Q: What does r2SCAN+rVV10 give for the reaction H* + Cl* → HCl(g) (recombinative desorption) at the two atoms of one dimer (Ge-H and Sn-Cl) on Ge(001) 2×1 surface without co-adsorbates (2.56 nm² cell) (remark: the reference surface relaxed to a lower form)?
A: The TS distance between the H and Cl atoms that become bonded is 1.49 angstrom, the d(Ge–H) at the TS (bond cleaved) is 1.96 angstrom, the d(Sn–Cl) at the TS (bond cleaved) is 2.75 angstrom and the ν_i(TS), lower bound is 287 cm-1.

Q: What does HSE06 give for Al on Si's site in HfSiO4 (I41/amd) (charge 0, spin 1/2, about Cs symmetry, nucleus: Si with 4 O at 1.62 to 1.64 Å, 3.95 Å from the atom with the most spin) (remark: a lower, rearranged state exists)?
A: The Voronoi spin population of the atom is 0.000 electrons.

Task: estimate the ωB97M-V//r2SCAN+rVV10 result for the reaction SiH3* + H* → SiH2* + H2(g) (elimination from an adsorbed fragment; the group's H leaves with the other site's H) at the two atoms of one dimer (Si-SiH3 and Si-H) on H-terminated Si(001)-(2×1) except at the reaction site (2.36 nm² cell) (remark: not checked against measurements; the path's product lies well above the lowest).
Answer: reaction energy to the separated products 3.05 eV, reaction energy to the adsorbed products, before desorption 3.03 eV and desorption energy of the gaseous product 0.03 eV

Q: What does RPBE on r2SCAN geometries give for rhodium on the molybdenum sublattice at the γ_us configuration for (112) slip by 1/2[111̄] in cubic Mo (No. 229) (remark: not checked against measurements)?
A: The E_seg at the site nearest the fault plane, negative for binding is -0.881 eV.

Task: estimate the scalar-relativistic PBE0 result for a neutral Ag atom interacting with a neutral Cd atom in vacuum (lowest electronic state found, relative to the separate atoms) (remark: not checked against measurements).
Answer: two-body interaction energy at 2.4 Å separation -0.136 eV and two-body interaction energy at 2.6 Å separation -0.404 eV

Task: estimate the r2SCAN+rVV10 result for the reaction HfCl4 → HfCl3* + Cl* at a full inhibitor layer of butanoic acid (bound by nPrCOOH → C4H7O2* + ½ H2; 6.3 per nm²), less one molecule per cell, on bare Ru(0001) (1.57 nm² cell) (remark: not checked against measurements; includes a rearrangement of the surface; the inhibitors move aside, over an unknown barrier).
Answer: reaction energy before product desorption, relative to the separated reactants -1.99 eV

Task: estimate the transition-state theory on rev-vdW-DF2//r2SCAN+rVV10 result for the reaction Ru(tmm)(CO)3 → Ru(tmm)(CO)2* + CO (Ru(tmm)(CO)3 = tricarbonyl(trimethylenemethane)ruthenium) on a-Al₂O₃ with a surface OH coverage of 7.2 per nm² (1.11 nm² cell, gas at 10 Pa) (remark: not checked against measurements; one patch of a glass that a learned potential made; the slab has a lower form).
Answer: Arrhenius activation energy for product desorption into the gas phase at 250 °C 0.20 eV and log10 of the rate coefficient for desorption of the gaseous product in s⁻¹ at 250 °C 12.6

Q: What does PBEsol Born charges give for the cell's unreacted O-H bonds (1, held in place) around the step O-H* + O-HfCl3* → (O)2HfCl2* + HCl (earlier: HfCl4 binds at O-H and loses Cl as HCl) on amorphous SiO2 with 4.1 OH per nm² (1.5 nm² cell) (remark: not checked against measurements; one small patch, and a learned potential made the glass; the product may have lower forms; rough, from few k-points)?
A: The summed IR stretch intensity (after the step, E ⊥ surface) is 0.0 km/mol.